| crystal | symmetry | functional | result |
|---|---|---|---|
| Ti2WC3 | C2/m | DFT (r2SCAN) | CIELAB lightness L* 68; CIE 1976 a* coordinate 2; color parameter b* -3; CIELAB chroma C* 3 |
| In₅Rh | Pmma | DFT (r2SCAN) | Rh 4d orbital occupancy per atom 8.5; centre of gravity of the occupied Rh 4d states with respect to the Fermi energy -2.56 eV; In 5s orbital occupancy per atom 1.1; centre of gravity of the occupied In 5s states with respect to the Fermi energy -5.29 eV; In 5p orbital occupancy per atom 1.8; centre of gravity of the occupied In 5p states with respect to the Fermi energy -3.54 eV |